Computed values

Fe10InSn in C2/m / DFT-r2SCAN / average distance from the In site to its 14 nearest neighbors 2.770 Å